Calculated properties

Sn5SSe4 (R-3m), -0.5% biaxial strain in the (0001) plane; PET-OMAD-S (machine-learned potential); volume: 26 Å^3/atom
TaCu (R-3m); PBE; volume: 16 Å^3/atom
Y2SeTe2 (P-6m2); MACE-MPA-0 (machine-learned potential); B_0: 41 GPa
B2NAs (P-3m1); vdW-DF-C09; DOS within ~0.2 eV of E_F: 0.097 states/eV per atom
ordered Mg0.5Cd0.5S (P4/mmm); PBEsol; unit-cell parameter a: 3.755 Å; lattice parameter c: 5.316 Å; density ρ: 4.448 g/cm^3; avg. NN distance r_NN: 2.656 Å
ordered In0.75Al0.25P (R3m), +1% isotropic strain within the (0001) plane; PET-OMAD-S (machine-learned potential); volume: 24 Å^3/atom
La2Ti2O5Se (P4/mmm); MACE-MPA-0 (machine-learned potential); second-order elastic constant C11: 266.1 GPa; second-order elastic constant C12: 134.6 GPa; second-order elastic constant C13: 50.25 GPa; second-order elastic constant C33: 143.4 GPa; second-order elastic constant C44: -8.20 GPa
LaFe2 (Fd-3m), FM state; r²SCAN (remark: doubtful: it includes the strain energy of another functional's geometry); E_form: 0.2 eV atom⁻¹
ScAl2B5As8 (Cm); PET-OMAD-S (machine-learned potential); B_0: 80 GPa
Li4TeO5 (P-1), -4.5% biaxial strain in the (010) plane, other dimensions held; PBE0@PBE; computed minimum direct band gap: 5.980 eV
CrMoC2 (P4/mmm); PBEsol; magnetic moment per atom: 0.5 Bohr magnetons per atom
Sr2SnPbO6 (I4/m); PBEsol; electron band mass: 0.26 m0
Ag3CdNiSe4 (P-43m); PBEsol; DOS within ~0.2 eV of E_F: 0.742 states/eV per atom; DOS spin polarization near E_F: 1.87 %; largest on-site spin moment: 0.618 Bohr magnetons
VFeBr6, nanosheet, strained -1.6% along both in-plane axes; PBEsol (remark: not the ground state); DOS within ~0.2 eV of E_F: 1.471 states/eV per atom; DOS spin polarization near E_F: 12.04 %; largest on-site spin moment: 3.548 Bohr magnetons; total energy per atom referenced to zero strain: 2.205 meV atom⁻¹; avg. in-plane σ_2D (tension > 0): -0.574 N/m
HfPt7Si8 (Pm); MACE-MPA-0 (machine-learned potential); G_VRH: 53.14 GPa; Young's modulus (Voigt–Reuss–Hill average): 144.5 GPa; Poisson's ratio (Hill): 0.359; longitudinal sound velocity v_l (polycrystalline): 4.548 km s⁻¹; polycrystalline shear wave velocity: 2.131 km s⁻¹; Debye temperature from elastic constants: 285.3 K
K4Ga4SSe7 (P3m1); r²SCAN; computed electronic band gap: 0.0 eV